Simulation summary

| compound | space group | theory | {0001} Wulff area fraction [%] |
|---|---|---|---|
| Sn$_3$Dy$_{10}$Sb$_3$ | P$\bar{6}$2m, no. 189 | r2SCAN+rVV10 | 4.2 |
| hexagonal Tm6NiTe2 | P-62m, #189 | r²SCAN | 3 |
| Ti4GaC3 | P63/mmc | r²SCAN | 24 |
| NiAs-type VP | P63/mmc | r²SCAN | 0.0 |
| In$_9$Pd$_2$Cs | P6/mmm, no. 191 | r2SCAN+rVV10 | 8.9 |
| Nb2GaC MAX phase | P63/mmc | r²SCAN | 10.7 |
| FeSc$_6$Te$_2$ | P$\bar{6}$2m, no. 189 | r²SCAN | 0.0 |